Simulation summary

We ran strained cells' stresses (r2SCAN) on Cu3TaPdTe4 in P-43m (temperature: 300, bands: hse06, carriers: holes, doping: 19) and found that its longitudinal modulus, as AMSET was given it is 100 GPa. We ran r2SCAN on CuTmLiF6 in P312 and found that its formation energy is -3.29 eV/atom. We ran r2SCAN on Ti2HfN in Cmmm and found that its volume is 14.8 Å³/atom. We ran r2SCAN, from the optical spectrum on Cu3Sr2O5 in Cmmm and found that its plasma energy of the free electrons is 3.35 eV. When Li3B4N5 in Cm is calculated with r2SCAN+rVV10, the net magnetic moment is 0.00 μB/atom. When ZnP2 in Pna21 (carriers: holes, per-atom: 0.1) is calculated with r2SCAN, the superconducting temperature with 0.1 holes per atom in r2SCAN is 18.4 K, the superconducting temperature by anisotropic theory with 0.1 holes per atom in r2SCAN is 18.5 K, the electron-phonon coupling λ with 0.1 holes per atom in r2SCAN is 1.12 and the logarithmic mean energy of the phonons that couple with 0.1 holes per atom in r2SCAN is 18.6 meV. When AuNa3 in P63/mcm is calculated with r2SCAN, the volume is 31.3 Å³/atom. We ran r2SCAN+rVV10 on CsIO2F2 in Pca21 and found that its static dielectric constant is 6.3. When ScCa2AsO6 in R-3 is calculated with r2SCAN, harmonic, the lowest optical phonon at Γ (negative if imaginary) by r2SCAN is 65 cm⁻¹, the highest phonon at Γ without the LO shift by r2SCAN is 805 cm⁻¹, the lowest phonon among the waves that double the cell (negative if imaginary) by r2SCAN is 79 cm⁻¹, the most imaginary phonon (negative, or 0 if there is none) by r2SCAN is 0 cm⁻¹, the top of the phonon spectrum by r2SCAN is 805 cm⁻¹ and the mean phonon frequency by r2SCAN is 364 cm⁻¹. When ReZn2KN4 in P3 is calculated with HSE06, the theoretical band gap is 2.75 eV. When Mg2In2Te5 in P-3m1 is calculated with r2SCAN with independent particles and rev-vdW-DF2's gap, where absorption reaches 1 per μm (remark: by direct transitions alone, 0.49 eV above the indirect gap), the photon energy at which absorption reaches 1 per μm is 0.80 eV. When LaPO4 in P6422 is calculated with HSE06, the theoretical least direct gap is 7.04 eV. When LaPO4 (P21/c) is measured, the band gap is 8.7 eV. We ran r2SCAN+rVV10 on the (100) face of rock-salt ThC and found that its work function is 2.93 eV. We ran r2SCAN+rVV10 on CuNa2P in Cmcm and found that its formation energy is -0.45 eV/atom. When SrI2 in Pbcn is calculated with r2SCAN+rVV10, the density is 4.09 g/cm³ and the cohesive energy is 3.53 eV/atom. Experiment gives SrI2 (Pbca) a density of 4549 kg/m³ (298 K) and a cohesive energy of 3.23 eV per atom (heats of formation). We ran r2SCAN on NbGa2SbO8 in P2 and found that its hole mass in the heaviest direction is 15.67 mₑ, its holes' distance to the next band at their edge is 0.12 eV, its electrons' least distance to the next band, among the states near their edge is 0.67 eV and its holes' least distance to the next band, among the states near their edge is 0.00 eV. We ran DD-r2SCANH with spin-orbit coupling on RhAlO3 in P63/mmc and found that its excess of the least direct gap over the band gap by DD-r2SCANH is 0.01 eV. When AuCl in P42/ncm is calculated with HSE06 with spin-orbit coupling, the excess of the least direct gap over the band gap by HSE06 with spin-orbit coupling is 0.07 eV and the narrowing of HSE06's band gap by spin-orbit coupling is 0.14 eV. When PtI2 in C2/m is calculated with HSE06, the theoretical least direct gap is 1.92 eV. When HfTl2S3 in P21/m is calculated with r2SCAN, the formation energy is -1.18 eV/atom. When BiHfMg in I4/mmm is calculated with r2SCAN, the density is 9.47 g/cm³, the energy above competing phases is 14 meV/atom, the cohesive energy is 3.75 eV/atom and the states at Fermi level is 0.32 per eV per atom. We ran HSE06 on VCs2OF5 in I4mm and found that its theoretical band gap is 4.95 eV. When AgTlS in Pnma is calculated with r2SCAN, the volume is 24.3 Å³/atom. When CdCsF3 in P63/mmc is calculated with r2SCAN (remark: without LO-TO splitting), the highest zone-center phonon frequency is 514 cm-1.